DFT results

A (100)-oriented surface of rhodium silicide Rh₂Si (Pnma, No. 62) (10.7 Å thick film) was studied in DFT (PBEsol), where its work function equals 4.56 eV.
Within hybrid DFT (HSE06), a (111) surface slab of yttrium nickel boride Y₂Ni₆B (thickness: approx. 9 Å, indexing: ordered cell) is found to have a work function of 3.67 eV.